First-principles data

1. H₃CO–Si–S–Si–OH dimer under +0.5% strain: VASP (PBE, initial state) ΔE_B(O 1s) 0.30 eV
2. F–Si–NH–Si(O)(O)–F dimer under −1% strain: VASP (PBE, half hole) ΔE_B(O 1s) -0.54 eV, Si 2p XPS shift of the left-hand atom 1.82 eV
3. dimerized HO–Si(O)(O)–Si–NH₂ surface strained by +1%: r2SCAN ΔSCF with a full core hole ΔE_B(O 1s) 0.73 eV, Si 2p XPS shift of the left-hand atom 2.59 eV, 2p core-level shift (CLS) of the right-hand silicon atom 0.79 eV
4. H₃CO–Si–Si(NH)–H surface dimer: VASP (PBE, initial state) ΔE_B(O 1s) -0.01 eV, 2p core-level shift (CLS) of the right-hand silicon atom 0.08 eV